ZnAlAsSe (space group Pmn21), temperature: 300 / Boltzmann equation in r2SCAN / lattice thermal conductivity (κ_xx + κ_yy + κ_zz)/3 at 300 K (r2SCAN, BTE) 15.12 W/m·K / worst-direction phonon thermal conductivity k_ph at 300 K (Boltzmann transport, r2SCAN) 14.39 W/m·K / ratio of κ_L in the most conductive direction to that in the least conductive at 300 K (Boltzmann transport, r²SCAN) 1.12 / average phonon linewidth-to-frequency ratio at 300 K from the Boltzmann transport equation with r2SCAN 0.76 % / r2SCAN BTE coherent share of κ_lat at 300 K 0.50 %
SrNdAlO4 (space group I4mm) / an optimally tuned hybrid (remark: 4f levels left out) / calculated E_g 5.58 eV
NaTaN2 (space group R-3m) / HSE06 / calculated minimum direct band gap 2.92 eV
NiAs2O4 (space group P42/mbc) / r2SCAN+U (remark: without scattering by spins) / lattice thermal conductivity along the a axis at 300 K from the Boltzmann transport equation with r2SCAN+U 5.34 W/m·K / κ_lat,b (300 K, BTE, r²SCAN+U) 5.34 W/m·K / lattice thermal conductivity along the c axis at 300 K (BTE, r2SCAN+U) 9.35 W/m·K / phonon thermal conductivity κ_ph in the direction where it is highest, from the Boltzmann equation with r2SCAN+U at 300 K 9.35 W/m·K / orientation-averaged κ_ph at 300 K with all elements monoisotopic (Boltzmann transport, r2SCAN with a Hubbard U correction) 6.73 W/m·K
Si2BP (space group I-42d) / r2SCAN / calculated volume deformation potential a_V of the bandgap 1.91 eV / pressure coefficient of the energy gap (dE_g/dp) -15.2 meV per GPa / calculated volume deformation potential of the minimum direct band gap 1.91 eV
Pt3Cd2 (space group P4/m) / phonons alone in r2SCAN, at 300 K / electronic mean free path ℓ at T = 300 K calculated with r²SCAN 12.9 nm
indium niobate (space group P2/c), start: r²SCAN / GW (G0W0 from r2SCAN) / calculated E_g 5.13 eV
TiV2O4 (space group Cmmm) / r2SCAN+rVV10 / ΔE_f -2.77 eV atom⁻¹
LaGaTe2 (space group R-3m) / r2SCAN / density 5.54 g/cm^3 / formation energy with respect to competing phases 143 meV/atom / atomization energy per atom 3.97 eV atom⁻¹
Pt2HgPo3 (space group P-3m1) / vdW-DF3-opt2 / ΔE_f -0.18 eV atom⁻¹
Y5Sn4 (space group Cmce) / r2SCAN / electron-phonon resistivity at 300 K 60.4 micro-ohm cm
AsSe2 (space group P21) / Boltzmann equation in r2SCAN+rVV10 / r2SCAN BTE coherent share of κ_lat at 300 K 7.99 % / ratio of κ_L in the most conductive direction to that in the least conductive at 300 K (Boltzmann transport, r²SCAN) 1.92 / worst-direction phonon thermal conductivity k_ph at 300 K (Boltzmann transport, r2SCAN) 0.73 W/m·K / average phonon linewidth-to-frequency ratio at 300 K from the Boltzmann transport equation with r2SCAN 1.49 % / lattice thermal conductivity (κ_xx + κ_yy + κ_zz)/3 at 300 K (r2SCAN, BTE) 1.05 W/m·K
Ga3SiCN3 (space group P3m1) / HSE06+D3 / ΔE_f -0.59 eV atom⁻¹
chromium gallium carbide (space group P63/mmc) / r2SCAN / mean atomic volume 11.9 Å^3/atom
Sc2UO6 (space group P42/mnm) / perturbation theory (r2SCAN) / electronic relative permittivity ε_el provided to AMSET 4.9
rubidium stannate (space group Cmcm) / r2SCAN+rVV10 / shear modulus 19 GPa / elastic modulus (E) 52 GPa
lithium samarium molybdate (space group P1) / HSE06 / mean atomic volume 12.9 Å^3/atom
TeSe2 (space group C2) / strained cells' stresses (r2SCAN+rVV10) / P-wave modulus (AMSET input) 40 GPa
Ba3Lu4O9 (space group R3) / DD-r2SCANH with spin-orbit coupling / DD-r²SCANH E_g(min. direct) − E_g(fundamental) 0.00 eV
LaBiMn4O12 (space group P-31m) / r2SCAN+U / mean atomic volume 11.4 Å^3/atom
Li4Ni(PO4)2 (space group P21/c) / r2SCAN+U (remark: the magnetic order is undecided) / maximum on-site magnetic moment 1.69 Bohr magnetons / magnetic polarization J 0.00 T / energetic preference for ferromagnetism over the lowest-lying alternative ordering 0.0 meV per magnetic atom
Cu2CdSnTe3S (space group Cm) / r2SCAN+rVV10 / phonon thermal conductivity κ_ph in the direction where it is highest, from the Boltzmann equation with r2SCAN at 300 K 4.39 W/m·K
LiPdSn (space group P4/nmm) / r2SCAN+rVV10 / total magnetic moment per atom 0.00 μ_B/atom
YMgIr (space group Pnma) / r2SCAN / ΔE_f -0.71 eV atom⁻¹
TlNbS2 (space group P-6m2) / r2SCAN / total magnetic moment per atom 0.00 μ_B/atom
FeV2O6 (space group C2/c) / HSE06, on the structure from r2SCAN+U, of the electrons alone, at long wavelengths / birefringence Δn 0.051 / refraction index 2.074
walstromite (BaCa2Si3O9) / r2SCAN / total magnetic moment per atom 0.00 μ_B/atom
ScHf2NbCo8 (space group R3m), (10-11) surface / r2SCAN / E_surf 2.38 J/m²
Tl3FeCl5 (space group I4/mcm) / r2SCAN / ΔE_f -1.17 eV atom⁻¹
NiSi3P4 (space group I-42m) / HSE06 / calculated E_g 0.90 eV
Ca2Rh3Si (space group R-3m) / r2SCAN / calculated E_g 0.00 eV
ordered Cd0.8Zn0.2Se (space group R3m) / r2SCAN / bulk modulus B_0 53 GPa